First-principles data

amorphous InGaZnO4 (cooled at 3 K/ps), O atom (bonded to 2 In and 2 Ga; 2.91 Å from the defect) at an O vacancy holding one H (charge +1; as H on metal; the missing O was bonded to 3 In; nearest metals In at 2.1 Å, In at 2.1 Å, In at 2.2 Å, Zn at 2.9 Å and Ga at 3.4 Å) / r2SCAN meta-GGA (remark: such values missed their lab check; a learned potential made the glass) / C_Q(¹⁷O) -3.59 MHz / η_Q 0.20